Calculated properties

crystal & system & functional & remark & result \\
\hline
Cd-doped Si (Fd-3m, 3.12 at.% substitutional Cd, 1.5×10²¹ cm⁻³) & periodic neutral impurities, r2SCAN lattice of the undoped host, spin-orbit coupling neglected & HSE06 on r²SCAN geometries & not checked against measurements; its carriers are neither clearly free nor bound & dopant-induced CB edge shift (host-core reference) 0.142 eV; conduction-band-edge spectral weight after doping 94 %; Cd contribution to the conduction band minimum 3.4 % \\
Si$_3$Ge in the P-4m2 structure with 6.25% substitution of Ge by Mg (7.5×10²⁰ cm⁻³) & periodically doped ordered alloy, neutral impurities, r2SCAN cell parameters from before doping, excluding SOC & LAK on r²SCAN geometries & not checked against measurements; its carriers are neither clearly free nor bound & dopant-induced CB edge shift (host-core reference) 0.101 eV; conduction-band-edge spectral weight after doping 90 %; Mg contribution to the conduction band minimum 1.0 %; exchange splitting of the conduction band minimum (minority minus majority spin) 0.026 eV \\
3C-SiC:Zn (F-43m, [Zn] = 1.5×10²¹ cm⁻³, 3.12% of C sites) & periodic neutral impurities, r2SCAN lattice of the undoped host, spin-orbit coupling neglected & HSE06 on r²SCAN geometries & not checked against measurements & dopant-induced CB edge shift (host-core reference) 0.092 eV; conduction-band-edge spectral weight after doping 94 %; Zn contribution to the conduction band minimum 3.7 %; exchange splitting of the conduction band minimum (minority minus majority spin) 0.031 eV \\
hexagonal SiC (4H, P6₃mc) containing 3.8×10²⁰ In atoms/cm³ in place of 0.781% of the Si atoms & periodic neutral impurity centers of 3m symmetry, hexagonal site with a first shell of 4 C, pristine r2SCAN lattice vectors, non-SOC calculation & DFT-r2SCAN & not checked against measurements; another form is close in energy, and other methods may prefer it; its carriers are neither clearly free nor bound & dopant-induced CB edge shift (host-core reference) 0.024 eV; conduction-band-edge spectral weight after doping 98 %; In contribution to the conduction band minimum 0.5 %; exchange splitting of the conduction band minimum (minority minus majority spin) 0.001 eV \\
C-doped 2H-MoS$_2$ (P63/mmc) with 2.08% of S sites substituted (7.7×10²⁰ cm⁻³) & bulk layered compound, periodic impurities in the neutral charge state, lattice vectors from r2SCAN+rVV10 before doping, SOC off & r²SCAN on r²SCAN+rVV10 geometries & not checked against measurements & dopant-induced CB edge shift (host-core reference) 0.066 eV; conduction-band-edge spectral weight after doping 90 %; C contribution to the conduction band minimum 0.4 % \\
rhombohedral InGaZnO$_4$ (R3m) with Mn substituting for 11.1% of the Zn (1.4×10²¹ dopants per cm³) & Ga and Zn ordered into separate layers, periodic impurities in the neutral charge state, lattice vectors from r2SCAN before doping, SOC off & DFT-r2SCAN & not checked against measurements & dopant-induced CB edge shift (host-core reference) 0.041 eV; conduction-band-edge spectral weight after doping 84 %; Mn contribution to the conduction band minimum 7.1 %; exchange splitting of the conduction band minimum (minority minus majority spin) 0.015 eV \\
heavily doped Si (Fd-3m) with Zn substituting for 0.781% of the host atoms (3.9×10²⁰ cm⁻³) & periodic neutral impurities, r2SCAN lattice of the undoped host, spin-orbit coupling neglected & TASK on r²SCAN geometries & not checked against measurements; its carriers are neither clearly free nor bound & dopant-induced CB edge shift (host-core reference) 0.046 eV; conduction-band-edge spectral weight after doping 98 %; Zn contribution to the conduction band minimum 0.4 %; exchange splitting of the conduction band minimum (minority minus majority spin) 0.001 eV \\